First-principles data

When Al3CuNb2 [No. 194] is calculated with DFT (r2SCAN), the N(E) within ~0.4 eV of EF is 0.316 states/eV per atom.